HSE06 predicts that Sn5SrTe6 (C2/m, #12) has an E_f of -0.53 eV atom⁻¹. mTASK predicts that O11SrTa2V2 (Cm, #8) has a direction-averaged hole mass m_h (harmonic mean) of 2.493 m₀.